First-principles data

rhombohedral PuPbF6 (space group R-3m, No. 166) was studied in r2SCAN+U, where its net spin moment equals 0.50 μ_B/atom. Within r²SCAN, tetragonal Pd15NiFe4 (space group P4/mmm, No. 123) is found to have a Fe 3d orbital occupancy per atom of 6.3, an iron 3d band centre (filled states only, Fermi level at zero) of -4.08 eV, a Ni 3d orbital occupancy per atom of 8.6, a nickel 3d band centre (filled states only, Fermi level at zero) of -2.35 eV, a Pd 4d orbital occupancy per atom of 9.3 and a palladium 4d band centre (filled states only, Fermi level at zero) of -2.96 eV. Within r²SCAN, PtSi2 (space group C2/m) is found to have a formation energy from the elements of -0.33 eV per atom. cubic InZn6Ca12 (space group Im-3, No. 204) was studied in r²SCAN (remark: metallic, and in good metals electrons carry most of the heat), where its B/G ratio equals 1.73, its compressional wave velocity equals 4.12 km s⁻¹, its transverse speed of sound equals 2.35 km s⁻¹, its v_m equals 2.62 km s⁻¹, its θ_D equals 250 K and its amorphous limit of the lattice thermal conductivity equals 0.51 W/(m·K). tetragonal Cu2La (space group I41/amd, No. 141) was studied in r²SCAN, where its wavelength of the dip in R(λ) equals 410 nm and its R_min at the reflectivity dip equals 40 %. orthorhombic AuLaSrSeS2 (space group Cmcm, No. 63) was studied in r2SCAN+rVV10 shifted to the HSE06 gap, where its refractive index in the long-wavelength limit equals 2.56, its high-frequency relative permittivity equals 6.57, its refractive index at a wavelength of 589 nm equals 2.78, its long-wavelength birefringence equals 0.048, its Δn at 589 nm equals 0.075 and its photon energy hν at the 1 per micron onset of direct absorption equals 2.50 eV. Within r2SCAN+rVV10 shifted to the HSE06 gap, orthorhombic CaRb2BrCl3 (space group Immm, No. 71) is found to have a refractive index in the long-wavelength limit of 1.59, a high-frequency relative permittivity of 2.54, a refractive index at a wavelength of 589 nm of 1.61, a long-wavelength birefringence of 0.009, a Δn at 589 nm of 0.010 and an Abbe value of 43. Within r²SCAN, CsCuF3 (space group I4/mcm) is found to have an ab-plane hole mass of 3.9 m_e and a m*_h,∥c of 11 m_e. The 99Ru Mössbauer spectrum of K4RuO4 (space group I4/m) was studied in r²SCAN, where its Ru isomer shift δ (vs. Ru metal) equals 0.36 mm/s, its nuclear quadrupole coupling constant of ruthenium equals 0.06 mm/s, its zz component of the Ru electric-field-gradient tensor in its principal axis system equals 0.72 ×10²¹ V/m² and its electric field gradient asymmetry η at the ruthenium nucleus equals 0.00. orthorhombic VMgF4 (space group Cmmm, No. 65) was studied in r2SCAN+U, where its net spin moment equals 0.00 μ_B/atom. tetragonal AlNi7Sb2As2 (space group I4/mmm, No. 139) was studied in r²SCAN, where its intraband plasma frequency equals 4.22 eV, its root-mean-square Fermi velocity equals 5.76 ×10⁵ m/s, its interconnect figure of merit ρλ equals 17.3 ×10⁻¹⁶ Ω m², its lowest plasma frequency ω_p equals 2.01 eV, its highest plasma frequency ω_p in any direction equals 4.97 eV and its best-axis ρλ equals 12.8 ×10⁻¹⁶ Ω m². monoclinic AgSr2Si (space group P21/m, No. 11) was studied in r²SCAN, where its volume equals 30.2 Å3/atom. Within r2SCAN+U, orthorhombic VPuRbF6 (space group Imma, No. 74) is found to have a formation energy from the elements of -3.50 eV per atom. orthorhombic MoCsF6 (space group Immm, No. 71) was studied in r2SCAN+U shifted to the HSE06 gap, where its refractive index n_a at 589 nm equals 1.40, its index of refraction along b at a wavelength of 589 nm equals 1.41 and its index of refraction along c at a wavelength of 589 nm equals 1.40. tetragonal Co9V2Ti (space group P4/mmm, No. 123) was studied in r²SCAN, where its reflectivity at 450 nm equals 63 %, its reflectivity at 550 nm equals 66 %, its reflectivity at 633 nm equals 66 % and its reflectivity at 650 nm equals 65 %. tetragonal Ni6WMg (space group P4/mmm, No. 123) was studied in r²SCAN, where its interband contribution to ε_2 at 3 eV equals 19 and its interband contribution to ε_2 at 5 eV equals 6.8. monoclinic MoKRbS4 (space group P21/m, No. 11) was studied in r2SCAN+rVV10 shifted to the HSE06 gap, where its refractive index in the long-wavelength limit equals 2.33, its high-frequency relative permittivity equals 5.43, its refractive index at a wavelength of 589 nm equals 2.65, its long-wavelength birefringence equals 0.079, its Δn at 589 nm equals 0.180 and its photon energy hν at the 1 per micron onset of direct absorption equals 2.43 eV. Within r2SCAN+rVV10, rhombohedral PuSrBr6 (space group R-3, No. 148) is found to have a Pu spin moment magnitude (with SOC) of 3.82 μ_B and a total spin magnetic moment with spin-orbit coupling of 3.86 μB per formula unit. tetragonal InTlK2Te4 (space group I-42m, No. 121) was studied in r2SCAN + SOC, where its E_g (r2SCAN+SOC) equals 0.55 eV. Within r²SCAN, hexagonal VTiCP (space group P63mc, No. 186) is found to have an elastic constant C11 of 373 GPa, an elastic constant C12 of 108 GPa, an elastic constant C13 of 143 GPa, an elastic constant C33 of 411 GPa and an elastic constant C44 of 207 GPa. hexagonal SnZnLa (space group P-6m2, No. 187) was studied in r²SCAN, where its unscreened plasma energy of the conduction electrons equals 2.43 eV, its minimum Drude plasma frequency over polarization directions equals 1.31 eV, its lowest volume plasmon energy E_p equals 12.66 eV, its solar absorptance α_s (opaque) equals 50 %, its daylight transmittance of a 10 nm film equals 28 % and its width of the hyperbolic frequency range equals 0.10 eV. trigonal ReNaRbBr6 (space group P-31c, No. 163) was studied in r2SCAN+rVV10, where its mean Bader atomic volume of rubidium equals 29.4 Å3, its mean Bader atomic volume of sodium equals 9.5 Å3, its mean Bader atomic volume of rhenium equals 15.0 Å3 and its mean Bader atomic volume of bromine equals 40.8 Å3. Within r2SCAN+U, monoclinic V2Li4OF7 (space group Cm, No. 8) is found to have a magnitude of the O quadrupole coupling constant of 2.07 MHz and a frequency of the uppermost O NQR line of 0.556 MHz. Within r2SCAN+U, Na4NiRhO6 (space group C2) is found to have a spontaneous magnetization of 0.090 T. Within HSE, Ca6As2PS (space group P21/c) is found to have a computed band gap of 0.00 eV. Within r²SCAN, tetragonal Ru5V4Ge (space group P4/mmm, No. 123) is found to have a formation energy from the elements of -0.31 eV per atom. orthorhombic Rh2NiSc6 (space group Fmmm, No. 69) was studied in r²SCAN, where its spontaneous magnetization equals 0.23 T and its spin polarisation P(E_F) equals 28 %. tetragonal Ta4SiP (space group P4/mcc, No. 124) was studied in r²SCAN, where its partial DOS of Ta 5d states at E_F per eV and Ta atom equals 0.76, its partial DOS of Si 3p states at E_F per eV and Si atom equals 0.074 and its partial DOS of P 3p states at E_F per eV and P atom equals 0.080. Fe4Ni7Ir (space group P-1) was studied in r²SCAN, where its density of states at the Fermi level equals 0.76 per eV per atom. monoclinic PdSrLiF6 (space group C2, No. 5) was studied in r²SCAN, where its spontaneous magnetization equals 0.092 T. orthorhombic Sn8RhY4 (space group Pmm2, No. 25) was studied in r²SCAN, where its computed E_gap with SO coupling equals 0.00 eV. Within r2SCAN+rVV10, triclinic Zn2CuF8 (space group P-1, No. 2) is found to have a maximum integrated spin magnetization within an atomic sphere of 0.57 μ_B.